{"formula": "ilmenite-type ZnGeO3", "sg": "R-3", "case": "Sb substituting for Ge, 1 in 8", "xc": "AM05", "computed largest eigenvalue gap in the neighborhood of the Fermi level [eV]": 1.983, "computed HOMO-LUMO gap [eV]": 0.000}
{"formula": "SnHfSe4", "sg": "#164", "case": "point defect S_Se (next to 3 Hf), 1 out of 16", "xc": "PBE", "computed largest eigenvalue gap in the neighborhood of the Fermi level [eV]": 0.309, "computed HOMO-LUMO gap [eV]": 0.309}